HSE06 run on a Si dangling bond (backed by two Si and one Ge) near the interface of HfO2/SiO2 on Si0.75Ge0.25(001) strained to Si, 0.4 Å into the Si0.75Ge0.25 from interface 1, the upper (001) face of Si0.75Ge0.25 against SiO2, total charge 0, reaction: Si-H + H′2 → Si-H′ + HH′ (remark: one path at one site in one model; this method missed its lab check) finished: reaction energy (final less initial state) = 0.35 eV
HISS run on an As dangling bond (backed by two Ga and one As) near the interface of Al2O3 on As-terminated GaAs(001), 1.6 Å into the GaAs from interface 2, the lower As-terminated (001) face of GaAs against Al2O3, total charge +1, reaction: As-H + H in a bond of the channel → bare As + H2 (remark: one path at one site in one model; the bonds that change differ from those named; an end point may not be fully relaxed; not checked against measurements) finished: reaction energy (final less initial state) = 1.46 eV
RPBE run on regular Hf-O bond near the interface of the (100) face of orthorhombic HfO2 on amorphous SiO2, 0.6 Å into the orthorhombic HfO2 from interface 1, total charge 0, reaction: Hf-O + H2O → Hf-OH + H-O (remark: one path at one site in one model; not checked against measurements) finished: reaction energy (final less initial state) = 0.62 eV